We ran r²SCAN on a neutral Al-on-Ga antisite (next to 3 P and 1 Sb) in Ga4Al2P3Sb3 (Pm) (24-atom cell) and found that its avg. 1NN radial relaxation around the defect (+ outward, − inward) is -0.004 Å and its maximum displacement of a host atom from its unrelaxed position is 0.016 Å.
We ran r²SCAN on a neutral Cu vacancy (site 1 of 2) in Cu6Pd6Y (C2/m) (26-atom cell) and found that its avg. 1NN radial relaxation around the defect (+ outward, − inward) is -0.023 Å and its maximum displacement of a host atom from its unrelaxed position is 0.067 Å.
We ran HSE06 on a neutral B vacancy (3-fold site) in B2CaS4 (Cc) (42-atom cell) and found that its avg. 1NN radial relaxation around the defect (+ outward, − inward) is -0.179 Å and its maximum displacement of a host atom from its unrelaxed position is 0.950 Å.
When a neutral Li-on-Te antisite in Li3HTeO4 (P21/m) (36-atom cell) is calculated with r2SCAN+D3(BJ), the avg. 1NN radial relaxation around the defect (+ outward, − inward) is -0.283 Å and the maximum displacement of a host atom from its unrelaxed position is 0.315 Å.
When a neutral Ga-on-In antisite defect (site 4 of 5) in GaIn5Se5Te (P3m1) (36-atom cell) is calculated with r2SCAN+D3(BJ), the avg. 1NN radial relaxation around the defect (+ outward, − inward) is -0.155 Å and the maximum displacement of a host atom from its unrelaxed position is 0.169 Å.
When a neutral S vacancy (site 1 of 3) in Zn2STe (Cm) (36-atom cell) is calculated with HSE06, the avg. 1NN radial relaxation around the defect (+ outward, − inward) is -0.136 Å and the maximum displacement of a host atom from its unrelaxed position is 0.838 Å.
We ran PBEsol on a neutral Se-on-Sn antisite (next to 3 S and 3 Se) in Pb3SnS3Se (Cm) (48-atom cell) and found that its avg. 1NN radial relaxation around the defect (+ outward, − inward) is 0.179 Å and its maximum displacement of a host atom from its unrelaxed position is 0.663 Å.
We ran r²SCAN on a neutral Cu vacancy in CuPd2Sn (P4/mmm) (32-atom cell) and found that its avg. 1NN radial relaxation around the defect (+ outward, − inward) is -0.011 Å and its maximum displacement of a host atom from its unrelaxed position is 0.080 Å.
We ran r²SCAN on a neutral Se vacancy (site 1 of 2) in GeSc4Se3 (I4/mmm) (32-atom cell) and found that its avg. 1NN radial relaxation around the defect (+ outward, − inward) is 0.003 Å and its maximum displacement of a host atom from its unrelaxed position is 0.030 Å.
When a neutral Ta vacancy in Ru6TaTi (P4/mmm) (32-atom cell) is calculated with r²SCAN, the avg. 1NN radial relaxation around the defect (+ outward, − inward) is -0.090 Å and the maximum displacement of a host atom from its unrelaxed position is 0.112 Å.
When a neutral Nb vacancy in Li5NbO5 (C2/c) (44-atom cell) is calculated with HSE06 (remark: doubtful: the result may have an error that comes from the set-up or the analysis), the avg. 1NN radial relaxation around the defect (+ outward, − inward) is -0.229 Å.
We ran r²SCAN on a neutral Cr-on-Nb antisite in Nb2CrMn (P4/mmm) (32-atom cell) and found that its avg. 1NN radial relaxation around the defect (+ outward, − inward) is -0.058 Å and its maximum displacement of a host atom from its unrelaxed position is 0.066 Å.
When a neutral Ca vacancy in Ca2Sr5 (C2/m) (28-atom cell) is calculated with r²SCAN, the avg. 1NN radial relaxation around the defect (+ outward, − inward) is 0.013 Å and the maximum displacement of a host atom from its unrelaxed position is 0.099 Å.
We ran r²SCAN on a neutral P-on-N antisite defect (site 2 of 2) in Ga4N3P (I-42m) (32-atom cell) and found that its avg. 1NN radial relaxation around the defect (+ outward, − inward) is 0.246 Å and its maximum displacement of a host atom from its unrelaxed position is 0.250 Å.
When a neutral Y vacancy (next to 4 Bi and 2 S) in Bi4SY5 (I4/m) (30-atom cell) is calculated with r²SCAN, the avg. 1NN radial relaxation around the defect (+ outward, − inward) is 0.022 Å and the maximum displacement of a host atom from its unrelaxed position is 0.320 Å.
When a neutral Y-on-Rh antisite defect in AgIn3Rh2Y3 (P31m) (27-atom cell) is calculated with r²SCAN, the avg. 1NN radial relaxation around the defect (+ outward, − inward) is 0.192 Å and the maximum displacement of a host atom from its unrelaxed position is 0.483 Å.